Computed values

Task: estimate the HISS result for a near-interface V_C at the polar faces of 4H-SiC under nitrided SiO<sub>2</sub> (3.2 Å into the 4H-SiC from interface 2, the C face, (000-1), of 4H-SiC against nitrided SiO2, at a site bonded to 4 Si, Fermi level at the VBM of 4H-SiC, against graphite) (remark: one site in one model; includes a wider rearrangement of the stack; involves a charge that breaks a bond of the interface's own; not checked against measurements).
Answer: defect formation energy in charge state -1 6.62 eV and defect formation energy in charge state -2 10.20 eV

Task: estimate the optB88-vdW//rev-vdW-DF2 result for SiH adsorbed on Si/Ti-terminated Ti5Si3(0001) (remark: the same calculation in rev-vdW-DF2 missed its lab check; the program warned about an electronic state).
Answer: formation energy relative to SiH<sub>4</sub>(g) and H<sub>2</sub>(g) -0.80 eV